DFT results

According to PET-OMat-S (machine-learned potential), ordered CoGe0.125Si0.875 (space group R3, No. 146) has a formation energy of -0.55 eV atom⁻¹. At the PBE+D3(BJ) level, ordered Zn0.25Cd0.75Se (space group I-42m, No. 121) shows a formation energy of -0.43 eV atom⁻¹. According to GGA-PBE, GeC3Si12 (space group R3, No. 146) has a formation energy of 0.34 eV atom⁻¹. According to revPBE, B2NP (space group P3m1, No. 156) (remark: doubtful: it includes the strain energy of another functional's geometry) has a formation energy of -0.28 eV atom⁻¹.